Computed values

Within r2SCAN meta-GGA, tetragonal scandium rhodium zinc boride (Sc2Rh4Zn2B) (I4/mmm, #139) is found to have a bulk modulus of 166 GPa. Hf3Ru2Ir (P4/mmm) was studied in PET-OMat-S (machine-learned potential), where its bulk modulus equals 195 GPa. rhombohedral strontium platinum oxide (SrPtO3) (R-3, #148) was studied in DFT (PBEsol), where its bulk modulus equals 133 GPa. Pt2GeSi (Pmc21) was studied in MACE-MPA-0 (machine-learned potential), where its bulk modulus equals 170 GPa. trigonal WTiSi2C4 (P3m1, #156) was studied in PET-MAD-S 1.6 (machine-learned potential) (remark: doubtful: the cell is unstable against strain in DFT), where its bulk modulus equals 196 GPa. Within SevenNet-l3i5 (machine-learned potential), tetragonal Mg-Ru-Al compound MgRu2Al3 (P4/mmm, #123) is found to have a bulk modulus of 117 GPa. monoclinic Ag2In2TeS3 (C2, #5) was studied in PET-MAD-S 1.6 (machine-learned potential), where its bulk modulus equals 49 GPa. Within vdW-DF-cx, tetragonal Rb2NbCl4Br2 (I4/mmm, #139) is found to have a bulk modulus of 19 GPa. Within DFT (PBEsol), tetragonal Co-Cu-Al compound Co5Cu2Al7 (P4/mmm, #123) is found to have a bulk modulus of 172 GPa. Within DFT (PBEsol), cubic francium palladium hydride (Fr2PdH6) (Fm-3m, #225) is found to have a bulk modulus of 13 GPa. Within HSE06 hybrid DFT, hexagonal Ti4C3Bi (P6_3/mmc, #194) is found to have a bulk modulus of 161 GPa. trigonal Ca-Zn-Bi compound CaZn2Bi2 (P-3m1, #164) was studied in SevenNet-l3i5 (machine-learned potential), where its bulk modulus equals 33 GPa. Within rVV10, monoclinic HfPt4S4Se6 (Cm, #8) is found to have a bulk modulus of 43 GPa. Within DFT (PBEsol), tetragonal Sr-Y-Ga compound SrYGa4 (I-4m2, #119) is found to have a bulk modulus of 64 GPa. Within EAM (force field), tetragonal Fe-Co-Pt-Ni compound FeCoPt4Ni4 (P4mm, #99) (remark: doubtful: it relaxed to a cell whose proportions differ from the given one's by over 8%) is found to have a bulk modulus of 206 GPa. orthorhombic La-Y-Ag-Al compound LaY2Ag6Al6 (Fmmm, #69) was studied in PET-OMat-S (machine-learned potential), where its bulk modulus equals 80 GPa. Within DFT (PBEsol), orthorhombic barium calcium fluoride (Ba2CaF6) (Immm, #71) is found to have a bulk modulus of 67 GPa. tetragonal yttrium tin nitride (Y6Sn3N2) (I4/mmm, #139) was studied in SevenNet-0 (machine-learned potential), where its bulk modulus equals 70 GPa. cubic Ti-Cu compound TiCu5 (F-43m, #216) was studied in DFT (PBEsol), where its bulk modulus equals 162 GPa. chalcopyrite copper aluminum diselenide (I-42d, #122) was studied in HSE06 hybrid DFT, where its bulk modulus equals 71 GPa. In the lab, CuAlSe2 (I-42d) shows a bulk modulus of 84 GPa (chalcopyrite). Within DFT (PBEsol), monoclinic barium silver bismuth sulfide (Ba2Ag5BiS6) (C2/m, #12) is found to have a bulk modulus of 61 GPa. VNi2Zn (Cmmm) was studied in r2SCAN meta-GGA, where its bulk modulus equals 195 GPa. Within PET-OMat-S (machine-learned potential), triclinic In5SnAs3Te (P1, #1) is found to have a bulk modulus of 40 GPa. Within SevenNet-0 (machine-learned potential), orthorhombic Gd-Ni-Al-Ga compound Gd3Ni3AlGa2 (Amm2, #38) is found to have a bulk modulus of 94 GPa.